Calculated properties

orthorhombic CoPd2TlH (Pmmm), double counting: fixed, bands: r2scan, kelvin: 600 by r2SCAN+DMFT at 600 K with a fixed double counting, paramagnetic => PM-state E_gap (DMFT) 0.0 eV, largest PM-state long-lived site magnetic moment along one axis calculated with DMFT 1.32 Bohr magnetons, largest instantaneous local magnetic moment along one axis from DMFT 1.72 Bohr magnetons
Mn2Fe5GaN8 (I-4m2), double counting: following, bands: r2scan, kelvin: 600 by r2SCAN+DMFT at 600 K, paramagnetic => PM-state E_gap (DMFT) 0.0 eV
orthorhombic VFeSi (Pnma), double counting: fixed, bands: pbesol, kelvin: 600 by PBEsol+DMFT at 600 K with a fixed double counting, paramagnetic => PM-state E_gap (DMFT) 0.0 eV, DMFT mass renormalization 2.60, Sommerfeld coefficient γ per formula unit from DMFT 34.5 mJ/(mol K²), largest PM-state long-lived site magnetic moment along one axis calculated with DMFT 1.00 Bohr magnetons, largest instantaneous local magnetic moment along one axis from DMFT 1.90 Bohr magnetons
monoclinic Ni3FeV4Te8 (Pm), double counting: fixed, bands: pbesol, kelvin: 600 by PBEsol+DMFT at 600 K with a fixed double counting, paramagnetic => PM-state E_gap (DMFT) 0.0 eV, DMFT mass renormalization 2.20, Sommerfeld coefficient γ per formula unit from DMFT 87.0 mJ/(mol K²), largest PM-state long-lived site magnetic moment along one axis calculated with DMFT 1.50 Bohr magnetons, largest instantaneous local magnetic moment along one axis from DMFT 2.21 Bohr magnetons
tetragonal Ni11Sb (P4/nmm), double counting: fixed, bands: r2scan, kelvin: 600 by r2SCAN+DMFT at 600 K with a fixed double counting, paramagnetic => PM-state E_gap (DMFT) 0.0 eV, largest instantaneous local magnetic moment along one axis from DMFT 1.02 Bohr magnetons
cubic Ti3Mn8Sn5 (Pm-3m), double counting: fixed, bands: r2scan, kelvin: 600 by r2SCAN+DMFT at 600 K with a fixed double counting, paramagnetic => PM-state E_gap (DMFT) 0.0 eV, instantaneous local moment (DFT+DMFT) 2.94 Bohr magnetons
hexagonal Zr2VMn3 (P63/mmc), double counting: fixed, bands: pbesol, kelvin: 600 by PBEsol+DMFT at 600 K with a fixed double counting, paramagnetic => PM-state E_gap (DMFT) 0.0 eV, DMFT mass renormalization 2.20, Sommerfeld coefficient γ per formula unit from DMFT 46.5 mJ/(mol K²), largest PM-state long-lived site magnetic moment along one axis calculated with DMFT 1.20 Bohr magnetons, largest instantaneous local magnetic moment along one axis from DMFT 2.46 Bohr magnetons
cubic Ti2Co3CuIn2 (Pn-3m), double counting: fixed, bands: r2scan, kelvin: 600 by r2SCAN+DMFT at 600 K with a fixed double counting, paramagnetic => PM-state E_gap (DMFT) 0.0 eV, largest PM-state long-lived site magnetic moment along one axis calculated with DMFT 0.43 Bohr magnetons, largest instantaneous local magnetic moment along one axis from DMFT 1.58 Bohr magnetons